Simulation summary

Task: estimate the DFT-r2SCAN result for Nb2FeB2(310) [#127].
Answer: WF 4.26 eV

Q: What does r2SCAN+rVV10 give for HfAsTe(011) [#71]?
A: The WF is 5.01 eV.

Task: estimate the DFT-r2SCAN result for ZrNb3C4(01-18) [#166].
Answer: WF 3.48 eV

Task: estimate the DFT-r2SCAN result for Ca3GaN(111) [#221].
Answer: WF 3.46 eV

Task: estimate the DFT-r2SCAN result for the (310) surface of Sc5AlSe4 [I4/m].
Answer: WF 3.43 eV

Q: What does DFT-r2SCAN give for Mn3Fe(102) [#47]?
A: The WF is 4.29 eV.

Q: What does DFT-r2SCAN give for the (11-20) surface of Ti2Mn4Al3 [P-3m1]?
A: The WF is 4.24 eV.

Task: estimate the DFT-r2SCAN result for Ti9O2N4(10-13) [#165].
Answer: WF 3.19 eV

Q: What does DFT-r2SCAN give for Zr4ZnO2(010) [#63]?
A: The WF is 3.38 eV.

Q: What does DFT-r2SCAN give for the (101) surface of MnFe7 [I4/mmm]?
A: The WF is 3.94 eV.

Q: What does DFT-r2SCAN give for HfZr4C4(101) [#12]?
A: The WF is 3.28 eV.

Q: What does DFT-r2SCAN give for the (021) surface of BaCu5As3 [Cmcm]?
A: The WF is 4.61 eV.

Task: estimate the DFT-r2SCAN result for the (100) facet of ferrite (iron).
Answer: WF 3.73 eV
In the lab, it shows a work function of 4.67 eV (α, single crystal, (100) face, electropolished, cleaned by argon ion bombardment and annealing).

Task: estimate the DFT-r2SCAN result for the (211) surface of Nb4CoSi [P4/mcc] (no spin).
Answer: WF 4.27 eV

Task: estimate the DFT-r2SCAN result for ZrNbP(001) [#62].
Answer: WF 3.93 eV

Task: estimate the DFT-r2SCAN result for Sc2CoZn(110) [#123].
Answer: WF 3.77 eV

Task: estimate the DFT-r2SCAN result for BaCo5P3(130) [#63].
Answer: WF 3.38 eV

Task: estimate the DFT-r2SCAN result for the (31-2) surface of Ta2V3C4 [C2/m].
Answer: WF 3.95 eV

Q: What does DFT-r2SCAN give for the (112) surface of Ta3NiB3 [Cmcm] (no spin)?
A: The WF is 4.26 eV.

Q: What does DFT-PBEsol give for MgGa(100) [#88]?
A: The WF is 3.73 eV.

Q: What does DFT-r2SCAN give for TaZn3(111) [#221]?
A: The WF is 4.42 eV.

Task: estimate the DFT-r2SCAN result for HoMoB4(041) [#55].
Answer: WF 4.08 eV

Q: What does DFT-r2SCAN give for Ag2Au2In(11-3) [#15]?
A: The WF is 4.53 eV.

Task: estimate the DFT-r2SCAN result for the (331) surface of HfWTc2 [Fm-3m].
Answer: WF 4.09 eV